Calculations on CaSrSTe (R3m) with r²SCAN yield a CBM effective mass of 0.40 mₑ.

With TASK, we obtain for CsRbSe (P4/nmm) a CBM effective mass of 0.51 mₑ.

With AK13, we obtain for In2N3Sc (Cmc21) a CBM effective mass of 0.31 mₑ.

With WC, we obtain for AuCuO4Rb2 (Amm2) a CBM effective mass of 1.67 mₑ.

With LDA, we obtain for silver tetraiodomercurate (P-42m) a CBM effective mass of 0.17 mₑ.

Calculations on Al2InN4Sc (P-4m2) with r²SCAN yield a CBM effective mass of 0.29 mₑ.

Calculations on Ca6HfSSe7 (I4mm) with r²SCAN yield a CBM effective mass of 0.57 mₑ.

With MS1, we obtain for BrCd4Cl7 (Pm) a CBM effective mass of 0.39 mₑ.

With vdW-DF3-opt2, we obtain for magnesium molybdate (I41/a) a CBM effective mass of 1.39 mₑ.

Calculations on CdAl4Sb4Te (R3m) with optB86b-vdW yield a CBM effective mass of 0.09 mₑ.

With HSE, we obtain for CdHg2O5Zn2 (R3m) a CBM effective mass of 0.11 mₑ.

Calculations on KLuTe2 (R-3m) with PBEsol+U yield a CBM effective mass of 0.42 mₑ.

Calculations on Mg3SeTe3Zn (Cm) with HSE yield a CBM effective mass of 0.18 mₑ.

With r2SCAN+D3(BJ)-ATM, we obtain for CaMg5P4 (P-3m1) a CBM effective mass of 0.46 mₑ.

Calculations on F6SnSr (R-3m) with PBEsol+U yield a CBM effective mass of 0.57 mₑ.

With HSE, we obtain for Ag2HgGeTe2S2 (C2) a CBM effective mass of 0.09 mₑ.